DFT results

We ran PET-OMat-S (machine-learned potential) on the titanium tungsten oxide TiWO5 (Pmn2_1) and found that its G_VRH is 60.41 GPa and its polycrystalline Young's modulus (Hill) is 160.8 GPa.
When SbGaSe2Te (R3m) is calculated with LDA (remark: doubtful: it includes the strain energy of another functional's geometry), the formation energy per atom is -0.2 eV per atom.
When Co2GeNi2Si (P-6m2) (at p = 8 GPa) is calculated with PET-OMat-S (machine-learned potential), the volume per atom is 11 A^3/atom.
When the barium strontium molybdenum oxide BaSrMo2O6 (P4/mmm) (-3.6% (001) biaxial strain) is calculated with AM05, the electronic density of states near the Fermi level (within about 0.2 eV) is 0.337 states/eV per atom.
We ran PET-MAD-S 1.6 (machine-learned potential) on B2 AuMg (Pm-3m) and found that its G_VRH is 29.06 GPa, its polycrystalline Young's modulus (Hill) is 77.34 GPa, its elastic stiffness coefficient c11 is 92.19 GPa, its elastic stiffness coefficient c12 is 68.06 GPa, its elastic stiffness coefficient c44 is 51.61 GPa and its Poisson's ratio (Hill) is 0.331.
We ran GFN1-xTB (tight binding) on 6H-SiC (P63mc) (+3% biaxial strain in the (0001) plane) and found that its hole effective mass (harmonic mean over directions) is 0.747 m_0, its energy relative to the unstrained structure is 29.44 meV atom⁻¹ and its average in-plane stress (σxx + σyy)/2 (tensile > 0) is 13.24 GPa. Measurements on SiC (6H, P63mc) find a hole mass of 1 m_e (p-type, Hall measurements).
When HfSnO4 (I41/a) (at 8 GPa) is calculated with r2SCAN, the electron effective mass m* is 0.42 m_0.
We ran PBEsol on Ga4N2PAs (Pm) (+2.4% biaxial strain in the (010) plane, other dimensions held) and found that its average nearest-neighbour interatomic distance is 2.099 Å, its minimum first-shell coordination distance d_min of P is 2.279 Å and its longest P bond length in the first coordination shell is 2.449 Å.
We ran PET-OMAD-S (machine-learned potential) on Ruddlesden-Popper HfO4Sr2 (I4/mmm) (uniaxial strain ε = +1% along [100]) and found that its volume per atom is 15 A^3/atom.
When the lead zinc selenide PbZnSe2 (I4/mcm) is calculated with PET-MAD-S 1.6 (machine-learned potential) (remark: without LO-TO splitting), the highest optical phonon frequency at Γ is 225 cm^-1.
We ran MACE-MPA-0 (machine-learned potential) on BiGaIn2Sb2 (Imm2) and found that its bulk modulus B0 is 40 GPa.
We ran PBE on FHY (F-43m) (at p = 12 GPa) and found that its volume per atom is 12 A^3/atom.
We ran PBE on the Co-Ni-Pd compound CoNi2Pd (Cmmm) (cell parameters taken from CoNi2Cu) and found that its electronic density of states near the Fermi level (within about 0.2 eV) is 1.287 states/eV per atom, its ⟨vF⟩ is 2.513 10⁵ m/s, its spin polarization ratio near the Fermi energy is -75.98 %, its largest atomic spin magnetic moment is 1.786 μ_B, its direction-averaged Drude plasma frequency is 6.275 eV and its orientation-averaged ρλ product is 5.664 10⁻¹⁶ Ω m².
We ran PBE on a 2D sheet of CrGeTe3 (biaxially strained in plane by +1%) and found that its largest atomic spin magnetic moment is 2.866 μ_B, its energy relative to the unstrained structure is 1.500 meV atom⁻¹ and its avg. in-plane σ2D (tension > 0) is 0.684 N/m.
When GeNiSiTi (Pm) is calculated with LDA (remark: doubtful: it includes the strain energy of another functional's geometry), the formation energy per atom is -0.5 eV per atom.
When antiperovskite Fe3NNi is calculated with PBEsol, the volume per atom is 10 A^3/atom.